Computed values

PBEsol+SOC run on Ni2Gd (space group Fd-3m, cubic), Ca-for-Gd substitution, Ca doping level: 25% finished: near-Fermi-level density of states (DOS, window half-width ≈ 0.4 eV) = 0.767 states/eV per atom, total magnetization of the cell = 20.93 μ_B, maximum local spin moment = 6.763 μ_B, maximum absolute site-resolved orbital moment m_orb = 0.040 μ_B
DFT-HSE06 run on WGaInO6 (space group P-42_1m, tetragonal) finished: average volume per atom = 11.3 Å³/atom
DFT-PBEsol run on MoTa7 (space group P-1, triclinic), Hf-for-Ta substitution (next to 4 Mo and 4 Ta), 1 of 28 replaced finished: a = 3.264 Å, lattice parameter b = 4.614 Å, lattice parameter c = 9.672 Å, ⟨d⟩ from the doped site to its 8 NNs = 2.879 Å, volumetric strain based on volume per atom = 0.570 %
PET-MAD-S 1.6 (machine-learned potential) run on Al5InSbAs5 (space group Pm, monoclinic) finished: Hill shear modulus = 34.36 GPa, Hill Young's modulus E_H = 86.90 GPa, maximum zone-centre vibrational frequency of the computational cell = 368.0 cm⁻¹, mixing enthalpy with respect to Pm InAl5Sb6 and Pm InAl5As6 = 23.41 meV per atom, Hill-averaged Poisson ratio = 0.265, Vickers hardness (empirical model) = 5.188 GPa
MACE-MPA-0 (machine-learned potential) run on AuPd3Fe (space group C2/c, monoclinic), (001) surface, 4.5 Å thick film finished: surface energy γ = 1.20 J m⁻²
DFT-HSE06 run on SnGa5Ba5 (space group P-6m2, hexagonal), Sr-for-Ba substitution (14-fold site), 1 of 15 replaced finished: substitutional energy = 0.15 eV
DFT-PBEsol run on PdSc (space group Cmcm, orthorhombic) finished: near-Fermi-level density of states (DOS, window half-width ≈ 0.2 eV) = 0.691 states/eV per atom, mean magnitude of the group velocity on the Fermi surface = 4.191 10⁵ m/s
DFT-r2SCAN run on Al3Ga3N2P4 (space group Pm, monoclinic), neutral vacant P site (site 2 of 4), 24-atom simulation cell finished: average outward displacement of the defect's nearest neighbors = -0.191 Å, largest host-atom relaxation distance = 0.514 Å